Computed values

Formula & Space group & Theory & Result \\
\hline
Ba3CeScS6 & R-3c, no. 167 & r2SCAN+rVV10 & electron band mass 2.20 m_e \\
Na2In2S3 & C2/m & DFT-r2SCAN & distance between the nearest indium and sulfur atoms 2.51 Å; distance between the nearest sodium and sulfur atoms 2.90 Å \\